Compound	Symmetry	System	Theory	Result
tetragonal SrPd2Zn2	I4/mmm	-	r²SCAN+rVV10	cell volume per atom 20 A^3/atom
monoclinic Na6Ge2O7	C2/c	-	r2SCAN	enthalpy of formation -1.9 eV atom⁻¹
orthorhombic Sr4Fe2Ti2O11	Cmmm	-	r²SCAN+U	enthalpy of formation -2.9 eV atom⁻¹
orthorhombic Sr4FeO5	Cmcm	-	r²SCAN+U	enthalpy of formation -2.7 eV atom⁻¹
cubic CaRh2	Fd-3m	-	r2SCAN	magnetization M 0.0 Bohr magnetons per atom
UHf3N4	I4/mmm	-	r2SCAN	enthalpy of formation -1.8 eV atom⁻¹
monoclinic MnAsO4·H2O	C2/c	-	r²SCAN+rVV10	enthalpy of formation -1.5 eV atom⁻¹
MoSiO4	I41/amd	no spin	r2SCAN	calculated density 5.04 g/cm³; cohesive energy Ec 5.79 eV atom⁻¹; N(EF) 0.42 per eV per atom